DFT results

1. Sr2Pt4InBi3 (space group P-4m2): r2SCAN+rVV10 atomic volume 25 Å³/atom
2. Bi$_6$AmO$_{12}$ (space group R$\bar{3}$): r2SCAN atomic volume 16 Å³/atom
3. Y$_4$HfRh$_5$ (space group P4/mmm): r2SCAN atomic volume 19 Å³/atom
4. BaSrAuAs (space group F-43m): r2SCAN+rVV10 atomic volume 29 Å³/atom
5. BaZn2Ga2 (space group I4/mmm): r2SCAN atomic volume 22 Å³/atom
6. K$_2$MnPu$_2$Se$_6$ (space group C2/m): r2SCAN+rVV10 atomic volume 30 Å³/atom
7. Sr3Co2RhO9 (space group C2): r2SCAN+U atomic volume 12 Å³/atom
8. NaLi$_2$Sb$_3$S$_6$ (space group C2/m): r2SCAN atomic volume 22 Å³/atom